Computed values

At the DFT (r2SCAN) level, MoSi2 on ZnS(110) shows an interfacial energy of 1.88 J/m^2.

According to r2SCAN+rVV10, NaCl(100) [Fm-3m] covered by HfTe3(001) [P21/m] (remark: this method failed a lab check: work of separation) has a work per unit area to separate the interface into two free surfaces of 0.257 J/m^2.

At the r2SCAN+rVV10 level, Li2Te(110) [Fm-3m] covered by IrO2(100) [P42/mnm], coincidence cell 2 shows a minimum distance across the interface d_min of 1.80 Å and an interface dipole (ID) of 1.61 eV.

At the r2SCAN+rVV10 level, SnO2(100) [P42/mnm] covered by AlB2(0001) [P6/mmm] (remark: this method failed a lab check: work of separation) shows a work per unit area to separate the interface into two free surfaces of 4.11 J/m^2.